DFT results

compound; symmetry; functional; result
ReTi2Se2Te4; P3m1; rVV10; magnetic moment 0.07 μB per atom
Au3POSe3; Cm; rMGGAC; electronic DOS in a window of about ±0.2 eV centered on the Fermi energy 0.024 states/eV per atom